Task: estimate the hybrid DFT (HSE06) result for N on As's site next to interstitial H in zinc-blende GaAs (F-43m) (charge 0, spin 1/2, about C3v symmetry, nucleus: As with 4 Ga at 2.45 to 2.48 Å, 8.4 Å from the atom with the most spin, mean of 6 alike) (remark: the isotropic part lacks core polarization; in a test radical the isotropic part was over 25% off the all-electron value).
Answer: principal ⁷⁵As hyperfine value (smallest in size) 3.25 MHz, principal ⁷⁵As hyperfine value (middle in size) 3.32 MHz and principal ⁷⁵As hyperfine value (largest in size) 4.21 MHz